Simulation summary

Crystal & Symmetry & System & Functional & Remark & Result & measured \\
\hline
rhombohedral NiAl & R-3m & (11-20)-oriented surface, t_film = 8.1 Å & GGA-PBEsol & - & E_surf 1.9 J/m^2 & - \\
rhombohedral SiGe & R3m & biaxially strained by +2.4% in the (0001) plane ({111} in cubic notation) & PW91 & - & theoretical E_LUMO − E_HOMO 0.050 eV & - \\
monoclinic As2SSeBrCl & Pm & - & PBE+D3(BJ) & - & m_e* 0.37 mₑ & - \\
orthorhombic SiTeS & I2_12_12_1 & - & SevenNet-l3i5 (machine-learned potential) & - & Voigt–Reuss–Hill shear modulus 12.09 GPa; Hill Young's modulus E_H 29.47 GPa; highest Γ-point phonon frequency of the simulation cell 456.3 1/cm; mixing enthalpy with respect to I-42d SiS2 and I-42d SiTe2 33.67 meV atom⁻¹; ν_VRH 0.219; isotropic aggregate V_P 3.086 km/s & - \\
rhombohedral GaBP2 & R3m & Si substituting for Ga (SiGa), +1% equibiaxial strain in (0001) ∥ cubic {111}, replacing 1 in every 7 & optB88-vdW & doubtful: it includes the strain energy of another functional's geometry & substitution energy E_sub 0.7 eV & - \\
monoclinic Sn3PtS3Se3Te2 & Pm & - & GGA-PBEsol & - & volume 25 A^3/atom & - \\
rock-salt SrO & Fm-3m & (001) surface, 7.8 Å film & GGA-PBE & - & electron affinity χ 1.3 eV & SrO (Fm-3m): electron affinity 1 eV \\
Mg5ZnO6 & C2/m & Au substituting for Mg (site 3 of 3), 6.67% Au & HSE06@PBE & - & theoretical E_LUMO − E_HOMO 1.761 eV; total spin magnetic moment of the cell 1 Bohr magnetons; max. atomic spin moment m_s 0.464 Bohr magnetons & - \\
Sc2AlN3 & - & (10-10) film, about 8 Å thick ({211} on the underlying cubic axes), with Lu for the outermost Sc & GGA-PBE & - & electron affinity χ 2.9 eV & - \\
tetragonal In4AlP4Sb & I-4 & - & MACE-MPA-0 (machine-learned potential) & - & Voigt–Reuss–Hill shear modulus 28.99 GPa; Hill Young's modulus E_H 76.10 GPa; C11 101.5 GPa; C12 47.59 GPa; C13 55.35 GPa; C33 89.15 GPa & - \\
WMoTe4 & Pmma & sheet, 3 layers & rev-vdW-DF2 & - & electron affinity χ 4.1 eV & - \\
trigonal Mg2ZnO3 & P3m1 & Al substituting for Zn (AlZn) (site 1 of 2), site fraction 1/6 & LDA & - & substitution energy E_sub -2.4 eV & - \\
trigonal InGaAlP3 & P3m1 & Zn substituting for Al (ZnAl) (site 1 of 2), site fraction 1/6 & GGA-PBE & doubtful: it includes the strain energy of another functional's geometry & substitution energy E_sub 1.3 eV & - \\
Hf2Sn2Te3SSe4 & - & two-dimensional (2D) nanosheet & RPBE & - & formation energy from the elements -0.7 eV/atom & - \\
rutile RhO2 & - & - & GGA-PBEsol & - & DOS within ~0.2 eV of E_F 0.601 states/eV per atom & - \\
Cd3ZnS4 & P-43m & neutral S vacancy, 32-atom cell, from the pure elements & GGA-PBE & doubtful: it includes the strain energy of another functional's geometry & defect formation enthalpy ΔH_f 1.9 eV & - \\
GaAlSb2 & R3m & - & GGA-PBEsol & doubtful: the gap is so narrow that the bands may be crossed or inverted & theoretical minimum direct band gap 0.126 eV & - \\
Hf2ZrSnSe8 & - & two-dimensional (2D) nanosheet & r²SCAN & - & work function 6.0 eV & - \\
rhombohedral Sn2SSe & R-3m & (11-20)-oriented surface, t_film = 8.3 Å & HSE & - & IP 4.8 eV & - \\
trigonal TaMo3S5Se3 & P3m1 & - & rev-vdW-DF2 & - & formation energy from the elements -0.9 eV/atom & - \\
monoclinic CoCu2 & C2/m & (100)-oriented surface, t_film = 18.4 Å & GGA-PBEsol & - & E_surf 2.2 J/m^2 & - \\
Ti2AlGaO6 & R3 & - & SevenNet-0 (machine-learned potential) & - & formation energy from the elements -2.6 eV/atom & - \\
trigonal Hf2ZrBC2 & P3m1 & Nb substituting for Zr (NbZr), site fraction 1/4 & GGA-PBE & - & lattice parameter a 3.300 Å; lattice parameter c 8.270 Å; average distance from the impurity site to the 6 nearest atoms 2.324 Å; lattice volume change on a per-atom basis -1.501 % & - \\
orthorhombic TaNbAsP & Imm2 & (010)-oriented surface, t_film = 3.4 Å & GGA-PBEsol & doubtful & work function 4.9 eV & - \\